First-principles data

## amorphous In-Ga-Zn-O (In:Ga:Zn = 2:1:3), O atom (bonded to 1 In and 2 Ga; 2.96 Å from the defect) at an O vacancy holding one H (charge -1; as H on metal; the missing O was bonded to 1 In and 3 Zn; nearest metals In at 1.6 Å, Zn at 2.0 Å, Zn at 2.0 Å, Zn at 2.2 Å and Zn at 3.1 Å)
HSE06 on r2SCAN geometries results
remark: such values missed their lab check; a learned potential made the glass; it may ionize in a larger cell; metals trap two of the electrons, and in HSE06 such forms are almost never as stable as charge +1
quadrupole coupling C_Q of ¹⁷O: 4.58 MHz

## amorphous gallium zinc oxide with an atomic Ga:Zn ratio of 5:1, O atom (bonded to 2 Ga and 1 Zn at 1.84 to 1.99 Å), defect-free, quenched sample 7
HSE06 on r2SCAN geometries results
remark: such values missed their lab check; a learned potential made the glass
quadrupole coupling C_Q of ¹⁷O: 5.19 MHz

## amorphous In-Ga-Zn-O (In:Ga:Zn = 3:1:1), O atom (bonded to 2 In and 1 Ga; 3.01 Å from the defect) at an O vacancy holding one H (charge +1; as H on metal; the missing O was bonded to 2 In and 2 Zn; nearest metals Zn at 1.9 Å, Zn at 1.9 Å, In at 2.1 Å, In at 2.5 Å and Zn at 3.7 Å)
LAK on r2SCAN geometries results
remark: such values missed their lab check; a learned potential made the glass
quadrupole coupling C_Q of ¹⁷O: 4.51 MHz

## amorphous indium gallium oxide with an atomic In:Ga ratio of 1:2, O atom (bonded to 3 In; 3.55 Å from the defect) at an O vacancy holding two H (charge +2; as one H on metal and a hydroxyl; the missing O was bonded to 3 Ga; nearest metals Ga at 1.8 Å, Ga at 2.3 Å, Ga at 2.7 Å, Ga at 3.0 Å and Ga at 3.0 Å)
DFT-r2SCAN results
remark: such values missed their lab check; a learned potential made the glass
quadrupole coupling C_Q of ¹⁷O: 5.70 MHz
field-gradient asymmetry η: 0.59

## amorphous In-Ga-Zn-O (In:Ga:Zn = 3:2:1), O atom (bonded to 3 In and 1 Ga at 1.83 to 2.64 Å), defect-free, quenched sample 3
HSE06 on r2SCAN geometries results
remark: such values missed their lab check; a learned potential made the glass
quadrupole coupling C_Q of ¹⁷O: 3.06 MHz

## amorphous InGaZnO4 generated with a cooling rate of 270 K/ps, O atom (bonded to 1 In, 1 Ga and 2 Zn; 2.81 Å from the defect) at an O vacancy with one H 2.3 Å away (charge -1; as H on metal; the missing O was bonded to 2 In and 2 Zn; the metals nearest to the vacant site are Zn at 1.6 Å, In at 1.8 Å, Zn at 1.9 Å, In at 2.3 Å and Ga at 3.4 Å)
HSE06 on r2SCAN geometries results
remark: such values missed their lab check; a learned potential made the glass; it may ionize in a larger cell; metals trap two of the electrons, and in HSE06 such forms are almost never as stable as charge +1
quadrupole coupling C_Q of ¹⁷O: 3.99 MHz

## amorphous indium zinc oxide with an atomic In:Zn ratio of 2:1, O atom (bonded to 2 In and 2 Zn; 3.50 Å from the defect) at an O vacancy (charge 0; the missing O was bonded to 1 In and 3 Zn; nearest metals Zn at 1.9 Å, In at 2.2 Å, Zn at 2.3 Å, Zn at 2.3 Å and In at 3.3 Å)
LAK on r2SCAN geometries results
remark: such values missed their lab check; a learned potential made the glass; includes a lasting rearrangement of the glass
quadrupole coupling C_Q of ¹⁷O: 2.04 MHz

## amorphous In-Ga oxide (In:Ga = 1:1), O atom (bonded to 2 In and 1 Ga; 3.31 Å from the defect) at an O vacancy holding one H (charge +1; as H on metal; the missing O was bonded to 1 In and 2 Ga; nearest metals Ga at 1.9 Å, In at 2.2 Å, Ga at 2.4 Å, Ga at 2.9 Å and Ga at 3.5 Å)
HSE06 on r2SCAN geometries results
remark: such values missed their lab check; a learned potential made the glass
quadrupole coupling C_Q of ¹⁷O: 4.92 MHz

## amorphous In-Ga oxide (In:Ga = 1:5), O atom (bonded to 2 In and 2 Ga at 1.91 to 2.41 Å), defect-free, quenched sample 4
HSE06 on r2SCAN geometries results
remark: such values missed their lab check; a learned potential made the glass; the sign means little, as η is near 1
quadrupole coupling C_Q of ¹⁷O: -1.86 MHz

## amorphous gallium zinc oxide with an atomic Ga:Zn ratio of 2:1, O atom (bonded to 3 Ga at 1.84 to 1.86 Å), defect-free, quenched sample 3
HSE06 on r2SCAN geometries results
remark: such values missed their lab check; a learned potential made the glass
quadrupole coupling C_Q of ¹⁷O: 5.80 MHz

## amorphous In-Ga-Zn-O (In:Ga:Zn = 2:3:1), O atom (bonded to 2 In and 1 Ga; 2.82 Å from the defect) at interstitial H (charge +1; as a hydroxyl; nearest metals Ga at 2.3 Å, In at 2.6 Å, In at 2.7 Å, In at 2.9 Å and In at 2.9 Å)
HSE06 on r2SCAN geometries results
remark: such values missed their lab check; a learned potential made the glass
quadrupole coupling C_Q of ¹⁷O: 5.52 MHz

## amorphous indium gallium oxide with an atomic In:Ga ratio of 3:1, O atom (bonded to 3 In; 3.11 Å from the defect) at an O vacancy holding two H (charge 0; as two H on metals; the missing O was bonded to 4 In; nearest metals In at 2.2 Å, In at 2.2 Å, In at 2.2 Å, In at 2.4 Å and In at 3.7 Å)
HSE06 on r2SCAN geometries results
remark: such values missed their lab check; a learned potential made the glass
quadrupole coupling C_Q of ¹⁷O: 5.01 MHz

## amorphous indium zinc oxide with an atomic In:Zn ratio of 5:1, O atom (bonded to 4 In; 3.30 Å from the defect) at an O vacancy with one H 2.1 Å away (charge -1; as H on metal; the missing O was bonded to 3 In; the metals nearest to the vacant site are In at 1.7 Å, In at 1.8 Å, In at 2.2 Å, In at 3.6 Å and In at 3.9 Å)
HSE06 on r2SCAN geometries results
remark: such values missed their lab check; a learned potential made the glass; the structure isn't a minimum in HSE06; metals trap two of the electrons, and in HSE06 such forms are almost never as stable as charge +1
quadrupole coupling C_Q of ¹⁷O: 2.98 MHz

## amorphous indium gallium oxide with an atomic In:Ga ratio of 2:1, O atom (bonded to 3 In at 2.12 to 2.18 Å), defect-free, quenched sample 8
HSE06 on r2SCAN geometries results
remark: such values missed their lab check; a learned potential made the glass; the sign means little, as η is near 1
quadrupole coupling C_Q of ¹⁷O: -5.12 MHz

## amorphous In-Ga-Zn oxide (In:Ga:Zn = 2:1:2), O atom (bonded to 2 In, 1 Ga and 1 Zn; 3.06 Å from the defect) at an O vacancy holding one H (charge +1; as H on metal; the missing O was bonded to 1 In and 3 Zn; nearest metals Zn at 1.9 Å, Zn at 2.3 Å, Zn at 2.5 Å, In at 2.8 Å and Zn at 3.8 Å)
LAK on r2SCAN geometries results
remark: such values missed their lab check; a learned potential made the glass
quadrupole coupling C_Q of ¹⁷O: -1.92 MHz

## amorphous In-Ga-Zn-O (In:Ga:Zn = 10:1:1), O atom (neighbours Zn at 1.88 Å (which has 4 O), In at 2.08 Å (6 O), Zn at 2.11 Å (5 O), In at 2.40 Å (6 O); 2.57 Å from the defect) at interstitial H (charge -1; as H on metal; nearest metals Zn at 1.8 Å, In at 1.9 Å, In at 2.9 Å, In at 3.3 Å and In at 3.4 Å)
DFT-r2SCAN results
remark: such values missed their lab check; a learned potential made the glass; the structure isn't a minimum in HSE06; usually not the lowest form at this charge
quadrupole coupling C_Q of ¹⁷O: -1.82 MHz
field-gradient asymmetry η: 0.54

## amorphous In-Ga-Zn oxide (In:Ga:Zn = 1:1:2), O atom (neighbours Ga at 1.83 Å (which has 4 O), Zn at 1.89 Å (3 O), In at 2.11 Å (5 O); 3.67 Å from the defect) at an O vacancy (charge +2; the missing O was bonded to 1 In and 2 Zn; nearest metals Zn at 2.0 Å, Zn at 2.4 Å, In at 2.7 Å, Ga at 3.1 Å and Ga at 3.5 Å)
DFT-r2SCAN results
remark: such values missed their lab check; a learned potential made the glass
quadrupole coupling C_Q of ¹⁷O: 5.37 MHz
field-gradient asymmetry η: 0.36

## amorphous In-Ga-Zn oxide (In:Ga:Zn = 5:1:3), O atom (bonded to 2 In, 1 Ga and 1 Zn; to 1 In, 1 Ga and 1 Zn without the defect; 3.60 Å from the defect) at an O vacancy holding one H (charge -1; as H on metal; the missing O was bonded to 2 In and 2 Zn; nearest metals Zn at 1.7 Å, Zn at 2.0 Å, In at 2.3 Å, In at 2.4 Å and Ga at 3.5 Å)
HSE06 on r2SCAN geometries results
remark: such values missed their lab check; a learned potential made the glass; it may ionize in a larger cell; metals trap two of the electrons, and in HSE06 such forms are almost never as stable as charge +1; the sign means little, as η is near 1
quadrupole coupling C_Q of ¹⁷O: -3.22 MHz

## amorphous In-Ga-Zn-O (In:Ga:Zn = 5:1:6), O atom (neighbours Ga at 1.86 Å (which has 4 O), Zn at 2.03 Å (3 O), In at 2.15 Å (6 O), Zn at 2.45 Å (5 O); 3.5 Å from the defect) at an O vacancy with one H 3.7 Å away (charge -1; as H on metal; the missing O was bonded to 2 In and 2 Zn; the metals nearest to the vacant site are Zn at 1.8 Å, In at 2.0 Å, Zn at 2.3 Å, In at 2.7 Å and In at 3.4 Å)
LAK on r2SCAN geometries results
remark: such values missed their lab check; a learned potential made the glass; it may ionize in a larger cell; metals trap two of the electrons, and in HSE06 such forms are almost never as stable as charge +1
quadrupole coupling C_Q of ¹⁷O: 4.01 MHz
field-gradient asymmetry η: 0.75

## amorphous form of Ga2O3, O atom (bonded to 3 Ga at 1.85 to 1.90 Å), defect-free, quenched sample 5
DFT-r2SCAN results
remark: such values missed their lab check; a learned potential made the glass
quadrupole coupling C_Q of ¹⁷O: 6.15 MHz
field-gradient asymmetry η: 0.12

## amorphous In-Ga-Zn-O (In:Ga:Zn = 1:4:1), O atom (bonded to 1 In and 2 Ga at 1.81 to 2.10 Å), defect-free, quenched sample 3
DFT-r2SCAN results
remark: such values missed their lab check; a learned potential made the glass; the sign means little, as η is near 1
quadrupole coupling C_Q of ¹⁷O: 3.43 MHz
field-gradient asymmetry η: 1

## amorphous In-Zn oxide (In:Zn = 1:2), O atom (bonded to 2 In and 3 Zn at 1.97 to 2.53 Å), defect-free, quenched sample 7
DFT-r2SCAN results
remark: such values missed their lab check; a learned potential made the glass
quadrupole coupling C_Q of ¹⁷O: -2.42 MHz
field-gradient asymmetry η: 0.40

## amorphous indium zinc oxide with an atomic In:Zn ratio of 1:1, O atom (bonded to 4 In at 2.03 to 2.32 Å), defect-free, quenched sample 6
HSE06 on r2SCAN geometries results
remark: such values missed their lab check; a learned potential made the glass
quadrupole coupling C_Q of ¹⁷O: -4.74 MHz

## amorphous In-Ga-Zn-O (In:Ga:Zn = 1:3:6), O atom (bonded to 1 Ga and 3 Zn; to 1 Ga and 2 Zn without the defect; 3.19 Å from the defect) at interstitial H (charge +1; as a hydroxyl; nearest metals Zn at 2.4 Å, Zn at 2.4 Å, Zn at 2.6 Å, Ga at 2.8 Å and Zn at 2.8 Å)
HSE06 on r2SCAN geometries results
remark: such values missed their lab check; a learned potential made the glass; includes a lasting rearrangement of the glass
quadrupole coupling C_Q of ¹⁷O: -3.29 MHz